First-principles data

BiZrSc in I4/mmm ((110) plane strained biaxially by -3%) was studied in LDA (VWN), where its density of states N(E) averaged over approximately EF ± 0.2 eV equals 1.066 states/eV per atom.
SnCu5Si in P4/mmm was studied in r2SCAN meta-GGA, where its density of states N(E) averaged over approximately EF ± 0.2 eV equals 0.282 states/eV per atom.
InSr in Pm-3m was studied in HSE12s, where its density of states N(E) averaged over approximately EF ± 0.2 eV equals 0.425 states/eV per atom, its mean Fermi velocity ⟨vF⟩ equals 9.793 10⁵ m/s, its G_Hill equals 17.95 GPa, its Hill Young's modulus EH equals 44.66 GPa, its total energy with respect to the R-3m structure equals -96.18 meV atom⁻¹ and its polycrystalline Poisson's ratio ν (Hill average) equals 0.244.
Within r2SCAN+D3(BJ), AgSbO2 in R-3m is found to have a density of states N(E) averaged over approximately EF ± 0.2 eV of 0.691 states/eV per atom and a mean Fermi velocity ⟨vF⟩ of 3.007 10⁵ m/s.
Within DFT (PBEsol), Ge6Si3C in R3m ((0001) plane strained biaxially by +1.2%) is found to have a density of states N(E) averaged over approximately EF ± 0.2 eV of 0.061 states/eV per atom, a total energy per atom referenced to zero strain of 3.288 meV atom⁻¹ and an average in-plane stress (σxx + σyy)/2 (tensile > 0) of 2.211 GPa.
Within r2SCAN meta-GGA, Fe4Ir2GaSn in P-4m2 is found to have a density of states N(E) averaged over approximately EF ± 0.2 eV of 0.627 states/eV per atom, a spin polarization near the Fermi level of -41.65 %, a G_Hill of 48.53 GPa, a Hill Young's modulus EH of 134.0 GPa, a c11 of 294.9 GPa and a c12 of 80.53 GPa.
SbS2H in R3m was studied in HSE06+D3(BJ), where its density of states N(E) averaged over approximately EF ± 0.2 eV equals 0.497 states/eV per atom and its mean Fermi velocity ⟨vF⟩ equals 4.996 10⁵ m/s.
Al3Ru2 in I4/mmm (at 7.5 GPa) was studied in HSE03, where its density of states N(E) averaged over approximately EF ± 0.2 eV equals 0.194 states/eV per atom.
MnFe in Pm-3m was studied in r2SCAN meta-GGA, where its density of states N(E) averaged over approximately EF ± 0.2 eV equals 0.869 states/eV per atom, its mean Fermi velocity ⟨vF⟩ equals 3.029 10⁵ m/s, its spin polarization near the Fermi level equals 91.21 % and its maximum local spin moment equals 3.286 μB.
Within DFT (PBEsol), Rh in R-3m (at 3 GPa) is found to have a density of states N(E) averaged over approximately EF ± 0.2 eV of 1.462 states/eV per atom and a mean Fermi velocity ⟨vF⟩ of 4.159 10⁵ m/s.
HgCd2S3 in I4/mmm was studied in vdW-DF-C09, where its density of states N(E) averaged over approximately EF ± 0.2 eV equals 0.243 states/eV per atom.
Within r2SCAN meta-GGA, Sn7In2 in P-31m ((0001) plane strained biaxially by +1%) is found to have a density of states N(E) averaged over approximately EF ± 0.2 eV of 0.432 states/eV per atom and an average in-plane stress (σxx + σyy)/2 (tensile > 0) of 0.912 GPa.